* Mg3Zn3SiO8 (C2/m): PBEsol lowest zone-center optical phonon frequency (negative if imaginary) 90.43 cm⁻¹, mean clamped-ion dielectric constant 3.780, zero-frequency electronic refractive index (directional average) 1.944
* PbCd4SeTe4 (No. 139): PBEsol lowest zone-center optical phonon frequency (negative if imaginary) 24.88 cm⁻¹
* GaAl3N4 (R-3m), +0.75% uniaxial strain along [1-100]: r2SCAN lowest zone-center optical phonon frequency (negative if imaginary) 155.3 cm⁻¹, Tr(κL)/3 at 300 K 19.80 W m-1 K-1, κL perpendicular to c at 300 K 23.48 W m-1 K-1, lattice thermal conductivity parallel to c (300 K) 12.43 W m-1 K-1, isotopically pure lattice thermal conductivity κ_pure at 300 K, averaged over x, y and z 19.93 W m-1 K-1
* Na2LiRhCl6 (No. 146), +0.8% [0001] uniaxial strain: PBEsol lowest zone-center optical phonon frequency (negative if imaginary) 58.72 cm⁻¹, mean clamped-ion dielectric constant 3.106, zero-frequency electronic refractive index (directional average) 1.762, Δn (ne − no) -0.152
* ordered In0.2Ga0.8P (No. 119): r2SCAN lowest zone-center optical phonon frequency (negative if imaginary) 65.87 cm⁻¹, mean clamped-ion dielectric constant 9.492, zero-frequency electronic refractive index (directional average) 3.081
* CsAcSeTe (No. 160), -0.8% [0001] uniaxial strain: r2SCAN lowest zone-center optical phonon frequency (negative if imaginary) 48.87 cm⁻¹
* MgZrNi2 (No. 225), strained +2.25% in shear between [001] and [110]: PBEsol lowest zone-center optical phonon frequency (negative if imaginary) 110.4 cm⁻¹
* Te (No. 148): r2SCAN lowest zone-center optical phonon frequency (negative if imaginary) 60.14 cm⁻¹
* BaAl2SnO6 (No. 164): SevenNet-0+D3(BJ) (machine-learned potential) lowest zone-center optical phonon frequency (negative if imaginary) 77.88 cm⁻¹
* BeZnGe2N4 (I-4), at 4.5 GPa: PBEsol lowest zone-center optical phonon frequency (negative if imaginary) 201.0 cm⁻¹, mean clamped-ion dielectric constant 5.694, zero-frequency electronic refractive index (directional average) 2.386, Δn (ne − no) 0.028
* ordered InP0.4As0.6 (No. 44): PBEsol lowest zone-center optical phonon frequency (negative if imaginary) 45.24 cm⁻¹, Tr(κL)/3 at 300 K 29.37 W m-1 K-1, isotopically pure lattice thermal conductivity κ_pure at 300 K, averaged over x, y and z 29.44 W m-1 K-1
* Cd3S2Se (No. 71): PBEsol lowest zone-center optical phonon frequency (negative if imaginary) 52.67 cm⁻¹
* TiRhCuSi2 (I-4m2): PET-OMat-S (machine-learned potential) lowest zone-center optical phonon frequency (negative if imaginary) 116.3 cm⁻¹
* ordered Ba0.75Ca0.25 (No. 187): HSE06 lowest zone-center optical phonon frequency (negative if imaginary) 17.82 cm⁻¹
* ordered In0.25Al0.75N (No. 156): r2SCAN lowest zone-center optical phonon frequency (negative if imaginary) 98.72 cm⁻¹, Tr(κL)/3 at 300 K 97.35 W m-1 K-1, κL perpendicular to c at 300 K 124.0 W m-1 K-1, lattice thermal conductivity parallel to c (300 K) 43.99 W m-1 K-1, isotopically pure lattice thermal conductivity κ_pure at 300 K, averaged over x, y and z 97.94 W m-1 K-1
* YAlO3 (No. 11): HSE06 lowest zone-center optical phonon frequency (negative if imaginary) 94.51 cm⁻¹
* ordered Cs0.5K0.5Li2As0.5P0.5 (No. 25): PBEsol lowest zone-center optical phonon frequency (negative if imaginary) 49.86 cm⁻¹
* Zn3S2Se (No. 36): r2SCAN lowest zone-center optical phonon frequency (negative if imaginary) 64.76 cm⁻¹, Tr(κL)/3 at 300 K 19.24 W m-1 K-1, isotopically pure lattice thermal conductivity κ_pure at 300 K, averaged over x, y and z 20.45 W m-1 K-1
* MgLaY (I4mm), +1.12% shear strain between [110] and [001]: r2SCAN lowest zone-center optical phonon frequency (negative if imaginary) 47.76 cm⁻¹
* FeCr2S4 (No. 12): r2SCAN lowest zone-center optical phonon frequency (negative if imaginary) 101.2 cm⁻¹
* ZnThBr6 (No. 12): r2SCAN+D3(BJ) lowest zone-center optical phonon frequency (negative if imaginary) 43.09 cm⁻¹
* NiPtSn2 (No. 164): PBEsol lowest zone-center optical phonon frequency (negative if imaginary) 119.8 cm⁻¹
* CaHfSiO5 (No. 15): r2SCAN lowest zone-center optical phonon frequency (negative if imaginary) -51.27 cm⁻¹, mean clamped-ion dielectric constant 3.342, zero-frequency electronic refractive index (directional average) 1.828
* Ba2AgCuBi2 (No. 187): HSE06 lowest zone-center optical phonon frequency (negative if imaginary) 45.66 cm⁻¹